Compound, Space group, System, Functional, Remark, Result
α-aluminum oxide, R-3c, "missing oxygen atom adjacent to lanthanum replacing aluminum, charge -1, spin 1/2, about C1 symmetry, nucleus: Al with 5 O at 1.85 to 2.08 Å, 2.85 Å from the atom with the most spin", PBEsol on HSE06 geometries, -, ²⁷Al quadrupolar coupling constant -10.9 MHz; site spin magnetisation (Voronoi-cell integration) 0.087 electrons
the aqueous oxidation of the Si-H bond of SiF3-H by H2O2 with F⁻, -, "3 further explicit waters, etchant at 1 mol/L, its parts already together, multistep oxidation", ωB97M-V/SMD//B3LYP-D4, this method missed its lab check, "free energy of transition state TS4 relative to the separated reactants, Si-F formation with transfer of one H, 25 °C 17.4 kJ/mol; Gibbs free energy of the fourth intermediate (adduct) relative to the separated reactants at 25 °C 9.8 kJ/mol; Gibbs energy of the fifth transition state relative to the separated reactants (H-O forms, Si-H breaks and O-O breaks, 25 °C) 38.3 kJ/mol; free energy of the product complex with respect to the isolated reactants at 25 °C -486.0 kJ/mol"
4H-silicon carbide, -, "native carbon interstitial adjacent to magnesium replacing silicon, 4H polytype, charge -1, spin 1/2, on the quasi-cubic site of Si, about Cs symmetry, nucleus: C with 3 Si at 1.82 Å and 1 Mg at 2.05 Å, 2.95 Å from the atom with the most spin, mean of 2 alike", HSE, -, isotropic HFCC for ¹³C 7.91 MHz; ¹³C anisotropic hyperfine parameter b (A∥ = a + 2b) 1.34 MHz; site spin magnetisation (Voronoi-cell integration) 0.011 electrons; s-orbital spin population in the atom's PAW sphere 0.001 electrons; p-projected spin magnetization within the atom's PAW sphere 0.005 electrons
amorphous In-Zn-O with In:Zn = 2:1, -, "In atom (with a share of the trapped electrons; neighbours O at 2.15, 2.25, 2.31 and 2.31 Å; nearest metal In at 2.77 Å; 2.65 Å from the defect) at interstitial H (charge -1; as a hydroxyl; nearest metals In at 2.5 Å, Zn at 2.5 Å, In at 2.6 Å, In at 2.7 Å and In at 3.0 Å)", r²SCAN, "not checked against measurements; a learned potential made the glass; it may ionize in a larger cell; metals trap two of the electrons, and in HSE06 such forms are almost never as stable as charge +1; without the cell's charged background, about 0.2 eV higher per unit of positive charge; with the core hole its sign may differ", initial-state In 1s core-level shift (CLS) from the mean In binding energy in the defect-free film 0.56 eV; initial-state In 1s core-level shift (CLS) from the same atom's binding energy in the pristine structure 0.26 eV
H/Ge(100)-(2×1) with H-Ge-Ge-H dimers, -, "etch step (*Ge)2(*GeH)Ge(OH) + H2O(g) + H2O(g) → (*Ge)2Ge(OH)2 + *GeH2 + H2O(g) (H2O breaking the Ge-Ge dimer bond, with a second H2O as the proton's relay), supercell cross-section 1.28 nm²", r2SCAN+rVV10, this method missed its lab check on barriers, intrinsic activation barrier (referenced to the adsorbed reactants) 1.16 eV; energy of the transition state with respect to the infinitely separated reactants 0.18 eV; activation energy of the reverse reaction starting from the adsorbed products 0.84 eV
"hydroxylated monoclinic ZrO2(-111), with 2.3 terminal OH, 2.3 bridging OH and 2.3 H2O per nm²", -, "surface Zr atom (bonded to 6 O, and to N of the adsorbate; 1.9 Å below the adsorbate-free surface's top heavy atom) beside the adsorbed product of the step O-H* + Hf(NEtMe)4 → O-Hf(NEtMe)3* + HNEtMe, coverage 0.75 per nm²", HSE06 ΔSCF on r2SCAN+rVV10 geometries, "its lab check passed, but had no case like this; its calibration, in a metal, may not carry over; the product may have lower forms; less sure for a transition metal in a compound", "Zr 3d5/2 BE (vs. E_vac of the adsorbate-free surface, one-point calibration to experiment) 186.28 eV"
dissociation of adsorbed CF4 into adsorbed CF3 and F on W(110), -, -, harmonic transition-state theory on rev-vdW-DF2, this method missed its lab check on barriers, "log₁₀ of the forward rate constant kf (s⁻¹) at 200 °C 0.9; log₁₀ of the forward rate constant kf (s⁻¹) at 300 °C 3.0; log₁₀ of the forward rate constant kf (s⁻¹) at 400 °C 4.5; log10 of the reverse rate constant in s⁻¹ at 300 °C, per site at unit coverages -11.5; log10 γ at 300 °C, γ = reaction probability per gas-surface collision -10.6"
amorphous SiO2 with 4.1 Si-CH3 per nm², -, "C atom (in a molecule with no bond to the surface; bonded to H, 2 C and Hf; one of 8 alike) of intact adsorbed Hf(MeCp)2Me(OMe), coverage 0.69 per nm²", r2SCAN ΔSCF on r2SCAN+rVV10 geometries, "not checked against measurements; one small patch, and a learned potential made the glass", "core-level C 1s binding-energy shift (relative to C bonded to H, 2 C and Hf in gaseous Hf(MeCp)2Me(OMe), a mean over 8 such atoms) -0.82 eV; initial-state part of the C 1s shift (relative to C bonded to H, 2 C and Hf in gaseous Hf(MeCp)2Me(OMe), a mean over 8 such atoms) -0.28 eV; final-state (screening) part of the C 1s shift (relative to C bonded to H, 2 C and Hf in gaseous Hf(MeCp)2Me(OMe), a mean over 8 such atoms) -0.54 eV"
bulk BAs (F-43m) in which Si substitutes for 3.12% of the As (N_Si = 1.1×10²¹ cm⁻³), -, "non-SOC calculation, ordered array of neutral impurities, host at its undoped r2SCAN lattice constants", LAK on r2SCAN geometries, not checked against measurements, "distance of EF below the VB edge (undoped host, equal number of holes, jellium countercharge) 0.385 eV"
orthorhombic (Pca2_1) Hf0.5Zr0.5O2(111) ferroelectric capacitor with Ru(0001) electrodes at zero bias, -, "6 cation planes thick, ordered alloy, hcp Ru strained to fit the film, abrupt single-domain model, polarization counted from cubic fluorite, with In in place of all the outermost cations and 1/2 O removed for each outermost cation at its top interface, polarized toward the top interface, at the interface that the polarization points away from", r2SCAN+rVV10, not checked against measurements, area-normalised count of contacts from film oxygen to electrode ruthenium 11.0 per nm²; minimum O(film)–Ru(electrode) interatomic distance d_min 1.97 Å; average O(film)–Ru(electrode) bond length 2.17 Å; area-normalised count of contacts from film zirconium to electrode ruthenium 17.7 per nm²; minimum Zr(film)–Ru(electrode) interatomic distance d_min 3.00 Å; average Zr(film)–Ru(electrode) bond length 3.47 Å
"Ru(0001), with a quarter layer of O in hcp hollows (2×2)", -, "Ti atom (bonded to 4 F, and to O of the surface) of intact adsorbed TiF4, coverage 0.99 per nm²", r2SCAN ΔSCF on r2SCAN+rVV10 geometries, not checked against measurements; a bond of the surface opens; less sure for a transition metal in a compound, "work-function-corrected Ti 2p3/2 binding energy shift vs. Ti with 4 bonded F neighbours in TiF4 vapour (Φ of the adsorbate-free surface added) -5.55 eV; initial-state Ti 2p3/2 binding energy shift (vs. Ti bound to 4 F in gaseous TiF4, work function of the adsorbate-free surface added) -0.83 eV; final-state (FS) term of the Ti 2p3/2 CLS (ref. Ti bound to 4 F in TiF4 gas, adsorbate-free surface WF added) -4.72 eV"
amorphous In-Zn-O with In:Zn = 5:1, -, "O atom (bonded to 3 In; 2.71 Å from the defect) at interstitial H (charge +1; as a hydroxyl; nearest metals In at 2.6 Å, In at 2.7 Å, In at 2.7 Å, In at 2.8 Å and In at 2.8 Å)", HSE06 on r2SCAN geometries, such values missed their lab check; a learned potential made the glass, C_Q(¹⁷O) 3.39 MHz
amorphous In-Zn-O with In:Zn = 1:5, -, "In atom (neighbours O at 2.15, 2.16, 2.21, 2.22, 2.26 and 2.31 Å; nearest metal Zn at 2.98 Å; 5.68 Å from the defect) at an O vacancy holding one H (charge 0; as H on metal; the missing O was bonded to 1 In and 3 Zn; nearest metals Zn at 1.9 Å, Zn at 2.2 Å, Zn at 2.2 Å, In at 2.7 Å and Zn at 3.1 Å)", r²SCAN, not checked against measurements; a learned potential made the glass; it may ionize in a larger cell; this method's Ga and In couplings were 30 to 70% too small in two measured radicals; the isotropic part lacks core polarization; this form is never the stable one in HSE06, A_iso(¹¹⁵In) 66.5 MHz; principal value of A(¹¹⁵In) with the smallest magnitude 66.3 MHz; principal value of A(¹¹⁵In) with the second-largest magnitude 66.5 MHz; ¹¹⁵In HFCC (largest-magnitude principal component) 66.7 MHz
Ga2O3 with an amorphous structure, -, "O atom (bonded to 3 Ga; 3.33 Å from the defect) (the lower in coupling of 2 such) at an O vacancy holding one H (charge +1; as H on metal; the missing O was bonded to 3 Ga; nearest metals Ga at 1.8 Å, Ga at 2.1 Å, Ga at 2.4 Å, Ga at 3.2 Å and Ga at 3.5 Å)", LAK on r2SCAN geometries, such values missed their lab check; a learned potential made the glass, C_Q(¹⁷O) 4.30 MHz
Ta4N5, I4/m, vanadium in an interstitial position, r²SCAN, not checked against measurements, solution energy of V relative to bulk V -0.06 eV
rock-salt MgO with 2 Ti for Mg and 2 Mg vacancies per 16 formula units, -, "minimum-energy configuration among those examined, no residual stress, sp. gr. C2/m", GGA-PBEsol, not checked against measurements, "softest optical mode frequency at Γ (30 atoms per cell, LO-TO splitting not included) 159 cm⁻¹; Gamma-point frequency of the top optical branch (30-atom cell, nonanalytic term omitted) 711 cm⁻¹"
additional Pt atom in F-doped silica glass (SiOF) with 7% F, -, "charge +1, Fermi level at the gap centre, ⟨lowest-energy site⟩ averaged over the simulation cells", HSE06 on r2SCAN geometries, not checked against measurements; the glass is a bond-switching model, solution energy (atomic Pt reference) -0.80 eV
isolated Ti adatom on Au(111) under 1.5% biaxial compressive strain, -, -, GGA-PBEsol, "the same calculation in r2SCAN+rVV10 missed its lab check on metal adatoms; the adatom is metastable, as it's lower once it enters or rearranges the surface", "adatom adsorption energy, E_ads = E(slab+atom) − E(slab) − E(atom) -4.160 eV"
zinc-blende gallium phosphide, F-43m, "silver replacing gallium, μ_tot(q = 0) = 2 μB, μ_tot(q = -1) = 1 μB", r2SCAN + one-dimensional multiphonon theory with HSE06 coupling, "the spin is unsure; from an extrapolated curve; other routes probably dominate; such values missed their lab check badly, and real capture can be far faster", "direct NMP hole capture cross section, 300 K, charge state -1 2.5e-15 cm²"
"Ce-substituted Pca2₁ HfO2, 12.5% of cation sites", -, "(001) film, +2% biaxial strain, Hf28Ce4O64 SQS cell, homogeneous polarization switching with polar and spacer layers interchanged", HSE06 on r2SCAN+rVV10 geometries, -, computed E_gap (at the transition state) 3.9 eV
Mg3CdTe4, P-43m, "cobalt replacing cadmium, atomically ordered alloy, each species in equilibrium with its pure elemental phase", rev-vdW-DF2 with HSE06 band edges, not checked against measurements, defect formation enthalpy with the Fermi energy at midgap 1.75 eV; defect charge state q (EF at midgap) 0.00 e
monoclinic hafnia, P2_1/c, "hydrogen in an interstitial position adjacent to indium replacing hafnium, μ_tot(q = +1) = 1 μB, μ_tot(q = 0) = 0 μB", HISS, such values missed their lab check, "1D effective phonon energy ħΩ, charge +1, +1/0 CCD 28 meV; Franck–Condon relaxation energy in charge state 0 after a vertical transition from charge state +1 1.64 eV; S (q = 0, from the q = +1 geometry) 47; 1D effective phonon energy ħΩ, charge 0, +1/0 CCD 31 meV; luminescence band width at 0 K for capture of an electron by the defect with charge +1 0.61 eV"
rhombohedral perovskite LAO, -, bismuth replacing lanthanum, HSE, a less sure level; a charge may not be stable, "zero-phonon line energy E_ZPL for capture of a hole by the defect with charge -1 4.96 eV; relaxation energy for hole capture in charge state -1 1.16 eV; mean energy of the phonons coupled to hole capture by a centre of charge -1 60 meV; classical energy barrier for hole capture by multiphonon emission at charge -1 3.09 eV; photoluminescence peak energy for radiative recombination of a valence-band hole with the defect in charge state -1 3.79 eV; PL FWHM (300 K, hole capture, initial charge -1) 0.69 eV"
Ta2AlC, P63/mmc, Si on Al's site, RPBE on r2SCAN geometries, not checked against measurements, solution energy of Si relative to bulk Si and bulk Al 0.27 eV
an extra W atom in fluorosilicate glass (SiOF) with 7% F, -, "charge +1, Fermi level at mid-gap, mean over cells' lowest sites", r2SCAN+rVV10 on r2SCAN geometries, not checked against measurements; the glass is a bond-switching model, solution energy referenced to bulk W 6.09 eV; solution energy (atomic W reference) -2.27 eV
amorphous In-Ga-Zn oxide (In:Ga:Zn = 2:3:1), -, "O atom (neighbours Ga at 1.93 Å (which has 5 O), In at 2.05 Å (5 O), In at 2.15 Å (5 O); 2.51 Å from the defect) at an O vacancy with one H 2.5 Å away (charge -1; as H on metal; the missing O was bonded to 2 In, 1 Ga and 1 Zn; the metals nearest to the vacant site are In at 1.6 Å, Ga at 1.7 Å, Zn at 2.3 Å, In at 2.6 Å and In at 3.5 Å)", r²SCAN, "not checked against measurements; a learned potential made the glass; metals trap two of the electrons, and in HSE06 such forms are almost never as stable as charge +1; without the cell's charged background, about 0.2 eV higher per unit of positive charge; with the core hole its sign may differ", initial-state O 1s core-level shift (CLS) from the mean O binding energy in the defect-free film -0.68 eV; initial-state O 1s core-level shift (CLS) from the same atom's binding energy in the pristine structure -0.72 eV
bare rutile SnO2(110), -, "ordered monolayer of the carboxylic acid C12H24O2 (R-COOH → RCOO* + H*, R = undecyl, H* on a surface anion), 2.33 molecules per nm², 1 per cell", BEEF-vdW on rev-vdW-DF2 geometries, not checked against measurements; sensitive to the slab's thickness, energy change per molecule on reaction of the gas with the uncoated surface (negative if energy is released) -2.91 eV
amorphous phase of In-Ga-Zn-O with 2:1:2 cation stoichiometry, -, "In atom (bonded to 6 O at 2.06 to 2.44 Å), quenched sample no. 7, free of defects", r²SCAN, "such values missed their lab check, which had only other elements; a learned potential made the glass", QCC C_Q for In-115 237 MHz; electric field gradient asymmetry parameter 0.55
Mo_Sc substitutional defect in the Σ11(113)[1-10] STGB of AuCu3-type Al3Sc, -, A = 1.11 nm² per solute, RPBE, not checked against measurements, "Rice-Wang change in work of separation per solute atom, solute at its most stable site on either fracture surface (negative if embrittling) 0.17 eV"
amorphous phase of In-Ga-Zn-O with 1:3:6 cation stoichiometry, -, "Zn atom (bonded to 4 O; 2.99 Å from the defect) at an O vacancy holding two H (charge 0; as two H on metals; the missing O was bonded to 4 Zn; nearest metals Zn at 1.8 Å, Zn at 2.1 Å, Zn at 2.4 Å, Zn at 2.8 Å and Ga at 3.4 Å)", LAK on r2SCAN geometries, such values missed their lab check; a learned potential made the glass, zinc-67 quadrupolar coupling C_Q 19.2 MHz
interstitial O near the interface of amorphous ZrO2 on amorphous Al2O3, -, "4.3 Å into the amorphous ZrO2 from interface 1, bonded to 1 O + 2 Zr at charge +2, bonded to 3 Zr at charge -2, Fermi level at the VBM of amorphous ZrO2, against O2 molecules", HSE, one site in one model; its depth differs with its charge; not checked against measurements, defect formation energy in charge state +1 -0.49 eV; defect formation energy in charge state -2 4.69 eV
a shorted capacitor of tetragonal (P4mm) BaTiO3 (001) between Ru(0001) electrodes, -, "11 cation planes thick, ending in TiO2, hcp Ru strained to fit the film, abrupt single-domain model", PBEsol with a finer k-mesh on r2SCAN+rVV10 geometries, "the same calculation in HSE06 missed its lab check; carriers spilled into the film in r2SCAN+rVV10, so barriers and fields reflect a pinned band edge, not the interface", φBn at the interface where P points from the electrode into the film -0.02 eV; electron barrier Φe at the interface with positive bound polarization charge -0.29 eV; depth of the valence-band maximum below the electrode Fermi level (P away from the interface) 1.81 eV; Schottky barrier for holes ΦBp (P toward the contact) 2.08 eV